compound; space group; system; theory; remark; result
fluorine incorporated in place of oxygen in a low-density amorphous InGaZnO4 network (mass density 4.75 g/cm³); -; on O site, pre-defect bond distances to Ga/In/In = 1.82/2.06/2.11 Å, EC − EF = 0, w.r.t. ½F2 and ½O2; HSE06 (relaxed in HSE06); "a learned potential made the glass; not checked against measurements; one site in one model"; formation energy (charge +1) -0.52 eV
the reaction C2H2* → CHC* + H* on Mo(111); -; -; rev-vdW-DF2; -; "C-H distance in the transition state (breaking bond) 1.56 Å; magnitude of the transition state's imaginary frequency (rigid slab) 989 cm-1; net Bader charge on the adsorbate in the transition state -1.66 e; zero-point correction to the forward barrier -0.12 eV"
IrCp(CO) adsorbed on Ir(211); -; -; rev-vdW-DF2; -; "net Bader charge on the adsorbate -0.15 e; work function change on adsorption (one adsorbate per 1.09 nm²) -0.78 eV; highest harmonic wavenumber of the adsorbate 3116 cm-1"
monoclinic YAl3N4; Cm; Si(Al) center, atomically ordered alloy, substitution at the 2a Wyckoff site, 4 neighbouring N atoms, average site–N distance 1.96 Å, atoms exchanged with the pure elements; rev-vdW-DF2 with HSE06 band edges; not checked against measurements; "formation energy with Fermi level in mid gap 0.53 eV; most stable charge with Fermi level in mid gap 1 e"
bare Ge(100) p(2×2) surface with tilted dimers; -; "N atom (in C9H24HfN3; bonded to 2 C and Hf) of the adsorbed product of the step Hf(NEtMe)4 → Hf(NEtMe)3* + NEtMe*, adsorbed at an areal density of 0.78/nm²"; r2SCAN on r2SCAN+rVV10 geometries; the product may have lower forms; "Bader charge of N (ground state) -1.26 e; Bader charge of N (with the core hole, counting its charge) -1.19 e; adsorbate's gain of Bader electrons with the core hole (which overstates the charge transfer) 0.42"
amorphous In-Zn oxide (In:Zn = 1:1); -; "O atom (bonded to 4 Zn; 3.68 Å from the defect) at interstitial H (charge +1; as a hydroxyl; nearest metals Zn at 2.4 Å, In at 2.5 Å, Zn at 2.6 Å, In at 2.7 Å and Zn at 2.7 Å)"; r²SCAN; "not checked against measurements; a learned potential made the glass; includes a lasting rearrangement of the glass; without the cell's charged background, about 0.2 eV higher per unit of positive charge; with the core hole its sign may differ"; "initial-state O 1s binding-energy shift (relative to its element's mean in the defect-free film) 0.37 eV; initial-state O 1s binding-energy shift (relative to the same atom without the defect) 0.04 eV"
SiO2 on Si(001) (model 3); -; "Si atom (bonded to 3 O at 1.63 to 1.65 Å and 1 Si at 2.39 Å; 1.8 Å from the defect's centre; 0.1 Å into the amorphous SiO2 from the interface) at a Si vacancy (charge 0; 0.6 Å into the Si from the interface) in a stack"; r2SCAN ΔSCF on HSE06 geometries; "atoms' shifts narrowly missed their lab check; one small model of the interface; includes a wider rearrangement of the stack; atoms move off their sites; the frozen core made Si's shifts 12% too large in test molecules; includes this model's interface dipole"; core-level Si 2p binding-energy shift (relative to the mean line inside the Si without the defect) 3.04 eV
HfZrO4; P21; interstitial W, an ordered alloy; HSE06; this charge state isn't settled; "distance from the W atom to its nearest neighbour, O (charge +6) 1.81 Å; distance from the W atom to its nearest neighbour, O (charge +5) 1.85 Å; distance from the W atom to its nearest neighbour, O (charge +4) 1.92 Å; distance from the W atom to its nearest neighbour, O (charge +2) 2.03 Å; distance from the W atom to its nearest neighbour, O (charge +1) 2.07 Å; distance from the W atom to its nearest neighbour, O (charge 0) 2.07 Å"
free-standing 2H-WSe2 monolayer with Sn at the Se site; -; -; HSE06; "a lower bound, as the guest's own compounds aren't counted; not checked against measurements"; "formation energy when neutral (W-rich, with Sn from α-Sn) 2.25 eV; formation energy when neutral (Se-rich, with Sn from α-Sn) 3.22 eV"
gaseous GeCl2(PMe3); -; name: dichloro(trimethylphosphine)germanium; binary-encounter-Bethe (BEB) theory on Hartree-Fock orbitals with an ωB97M-V threshold; not checked against measurements; "total electron-impact ionization cross section at 10 eV 0.465 Å²; total electron-impact ionization cross section at 12 eV 1.31 Å²; total electron-impact ionization cross section at 15 eV 3.83 Å²; total electron-impact ionization cross section at 20 eV 8.77 Å²; total electron-impact ionization cross section at 30 eV 15.7 Å²; total electron-impact ionization cross section at 50 eV 21.0 Å²"
(101) face of alpha-cristobalite SiO2 carrying 4.9 hydroxyls per square nanometre as single silanols; -; "N atom (in H3N2Ru; bonded to H, N and Ru; accepting an H bond from O) of the adsorbed product of the step O-Ru(C5H5)* + N2H4 → O-Ru(NHNH2)* + CpH (earlier: RuCp2 binds at O-H and loses Cp as CpH), adsorbed at an areal density of 0.61/nm²"; HSE06 ΔSCF on r2SCAN+rVV10 geometries; "its lab check passed, but had no case like this; the product may have lower forms"; core-level N 1s binding energy (from the vacuum level of the adsorbate-free surface, calibrated to one measured line) 405.37 eV
gas-phase dissociative electron attachment e⁻ + CHF2CHF → CHF=CHF + F⁻; -; parent molecule: 1,2,2-trifluoroethyl radical; r2SCAN-D4//ωB97X-D3(BJ); not checked against measurements; thermochemical threshold energy at 0 K -0.67 eV